Simulation summary

DFT-LDA gives tetragonal BaMg2Zn2Si3 (space group #115) a density of electronic states g(E) within roughly 0.4 eV on either side of the Fermi level of 0.184 states/eV per atom.